1. CsPb2F5 in I4/mmm: rev-vdW-DF2 calculated smallest valence-to-conduction band gap at the same k-point 3.676 eV